First-principles data

1. Se3Si2 (#166), lattice fixed to that of Ge2Se3: r2SCAN+rVV10 average nearest-neighbour interatomic distance 2.549 Å, mean bond length between the Si site and its 6 nearest neighbours 2.595 Å
2. AsHfIr (#216), lattice fixed to that of TiIrAs: r2SCAN average nearest-neighbour interatomic distance 2.557 Å, mean bond length between the Hf site and its 4 nearest neighbours 2.557 Å
3. perovskite KO3Ta, shear strain of +3.6% between the [001] and [110] directions: r2SCAN average nearest-neighbour interatomic distance 2.153 Å, shortest center-to-vertex distance in the Ta coordination polyhedron 1.995 Å, first-shell Ta bond distance (max.) 1.996 Å
4. antiperovskite InNSc3 (#221), -3% [111] uniaxial strain, lateral dimensions fixed: r2SCAN average nearest-neighbour interatomic distance 2.382 Å, shortest center-to-vertex distance in the Sc coordination polyhedron 2.205 Å, first-shell Sc bond distance (max.) 2.205 Å
5. C3NbSiW (#156), (10-10) in-plane biaxial strain of +1.6%, no out-of-plane cell relaxation: r2SCAN average nearest-neighbour interatomic distance 1.996 Å, shortest center-to-vertex distance in the Nb coordination polyhedron 2.068 Å, first-shell Nb bond distance (max.) 2.128 Å
6. Sc3C (R-3c), on the lattice of Sc3O: r2SCAN average nearest-neighbour interatomic distance 2.258 Å, mean bond length between the C site and its 6 nearest neighbours 2.258 Å
7. tetrataenite (FeNi), shear strain of +3.6% between the [001] and [100] directions: r2SCAN average nearest-neighbour interatomic distance 2.473 Å, shortest center-to-vertex distance in the Fe coordination polyhedron 2.473 Å, first-shell Fe bond distance (max.) 2.537 Å
8. GeRu (#166), lattice fixed to that of PtGe: r2SCAN average nearest-neighbour interatomic distance 2.572 Å, mean bond length between the Ru site and its 7 nearest neighbours 2.608 Å
9. Cs2KGaF6 (Fm-3m), on the lattice of Rb2KGaF6: HSE06 average nearest-neighbour interatomic distance 2.218 Å, mean bond length between the Cs site and its 12 nearest neighbours 3.158 Å
10. Pb3Pt5 (#65), lattice fixed to that of Rh5Pb3: r2SCAN average nearest-neighbour interatomic distance 2.780 Å, average distance from the Pt site to the atoms in its nearest-neighbour shell 2.922 Å
11. C2GeSi4Sn5 (#8), (001) in-plane biaxial strain of +2%, no out-of-plane cell relaxation: r2SCAN average nearest-neighbour interatomic distance 2.196 Å, shortest center-to-vertex distance in the Ge coordination polyhedron 2.152 Å, first-shell Ge bond distance (max.) 2.201 Å
12. O4Ra3Se2Sr3 (#2), lattice fixed to that of Ra3Sr3S2O4: r2SCAN average nearest-neighbour interatomic distance 2.606 Å, mean bond length between the Se site and its 6 nearest neighbours 3.110 Å
13. CsHSn (#40), shear strain of +2.25% between the [010] and [100] directions: HSE06 average nearest-neighbour interatomic distance 2.166 Å, shortest center-to-vertex distance in the H coordination polyhedron 1.798 Å, first-shell H bond distance (max.) 1.798 Å
14. scheelite GeHfO4, +2.4% [100] uniaxial strain, lateral dimensions fixed: r2SCAN average nearest-neighbour interatomic distance 1.843 Å, shortest center-to-vertex distance in the Ge coordination polyhedron 1.781 Å, first-shell Ge bond distance (max.) 1.785 Å
15. F4SbTl (#5), lattice fixed to that of TlAsF4: r2SCAN average nearest-neighbour interatomic distance 2.117 Å, mean bond length between the Sb site and its 4 nearest neighbours 2.012 Å
16. Cd2Hg2Se5Zn (#8), (001) in-plane biaxial strain of +1.5%, no out-of-plane cell relaxation: r2SCAN average nearest-neighbour interatomic distance 2.604 Å, shortest center-to-vertex distance in the Cd coordination polyhedron 2.670 Å, first-shell Cd bond distance (max.) 2.694 Å
17. GeSi3WZr (#99), lattice fixed to that of TaWGeSi3: r2SCAN average nearest-neighbour interatomic distance 2.578 Å, mean bond length between the Zr site and its 10 nearest neighbours 2.747 Å
18. CoAsS (Pmn21), +2.4% shear strain between [010] and [001]: r2SCAN average nearest-neighbour interatomic distance 2.266 Å, shortest center-to-vertex distance in the S coordination polyhedron 2.228 Å, first-shell S bond distance (max.) 2.340 Å
19. AsN4PSr (#9), lattice fixed to that of CaAsPN4: r2SCAN average nearest-neighbour interatomic distance 1.789 Å, mean bond length between the Sr site and its 7 nearest neighbours 2.661 Å
20. AlCuMgNi (#216), lattice fixed to that of MgPtNiAl: r2SCAN average nearest-neighbour interatomic distance 2.614 Å, mean bond length between the Cu site and its 8 nearest neighbours 2.614 Å
21. AlAsC2Zr4 (#187), lattice fixed to that of Zr4SnC2As: r2SCAN average nearest-neighbour interatomic distance 2.488 Å, mean bond length between the Al site and its 12 nearest neighbours 3.252 Å
22. NiAs-type SnCu (P63/mmc), +1.5% shear strain between [0001] and [11-20]: r2SCAN average nearest-neighbour interatomic distance 2.595 Å, shortest center-to-vertex distance in the Sn coordination polyhedron 2.684 Å, first-shell Sn bond distance (max.) 2.713 Å
23. LaYBi2 (R-3m), +1% biaxial strain in the (10-10) plane, other dimensions held: r2SCAN average nearest-neighbour interatomic distance 3.230 Å, shortest center-to-vertex distance in the La coordination polyhedron 3.314 Å, first-shell La bond distance (max.) 3.329 Å
24. Rb4TeSeS4 (Cm), on the lattice of Cs4TeSeS4: HSE06 average nearest-neighbour interatomic distance 2.799 Å, average distance from the Rb site to the atoms in its nearest-neighbour shell 3.894 Å
25. BeCd2MgSe4 (#6), lattice fixed to that of MgCd2BeS4: r2SCAN average nearest-neighbour interatomic distance 2.326 Å, average distance from the Se site to the atoms in its nearest-neighbour shell 2.383 Å
26. Cd2GaLiO4 (#121), lattice fixed to that of LiZn2GaO4: HSE06 average nearest-neighbour interatomic distance 1.882 Å, mean bond length between the Cd site and its 4 nearest neighbours 2.087 Å
27. rh-In2O3, (11-20) in-plane biaxial strain of +1.5%, no out-of-plane cell relaxation: r2SCAN average nearest-neighbour interatomic distance 2.147 Å, shortest center-to-vertex distance in the In coordination polyhedron 2.145 Å, first-shell In bond distance (max.) 2.287 Å
28. Cu2PtZn3 (#123), lattice fixed to that of PtAu2Zn3: r2SCAN average nearest-neighbour interatomic distance 2.709 Å, mean bond length between the Cu site and its 12 nearest neighbours 2.785 Å
29. WMnAl (I4mm), on the lattice of CrMnAl: r2SCAN average nearest-neighbour interatomic distance 2.421 Å, mean bond length between the W site and its 13 nearest neighbours 2.629 Å
30. ZrAgInAl (Pmmm), on the lattice of ZrZnInAl: r2SCAN average nearest-neighbour interatomic distance 2.935 Å, mean bond length between the Ag site and its 12 nearest neighbours 2.960 Å
31. Cu2LaSn3 (#191), lattice fixed to that of LaCu2Ga3: PBEsol average nearest-neighbour interatomic distance 2.647 Å, mean bond length between the Sn site and its 8 nearest neighbours 2.619 Å
32. PbCdSn2Se4 (Pmmm), +1.12% shear strain between [100] and [010]: r2SCAN average nearest-neighbour interatomic distance 2.926 Å, shortest center-to-vertex distance in the Sn coordination polyhedron 2.944 Å, first-shell Sn bond distance (max.) 3.020 Å